RbAsCl6 in F-43m, No. 216; r2SCAN+rVV10; electron DOS effective mass 0.51 m0; effective DOS Nc (T = 300 K) 9.1e+18 cm⁻³; energy of the next conduction band above the lowest one 4.66 eV; hole effective mass mh* 2.2 m0; DOS effective mass m*_DOS (holes) 8.9 m0; effective density of states at the valence band edge at room temperature 6.7e+20 cm⁻³